First-principles data

Compound & Space group & Functional & Remark & Total magnetic moment per atom [μ_B/atom] \\
\hline
ScInSb$_{2}$ & P2/m & r2SCAN+rVV10 & - & 0.00 \\
Ba$_{3}$MoTcO$_{7}$ & Cmcm & r2SCAN & the magnetic order is undecided & 0.08 \\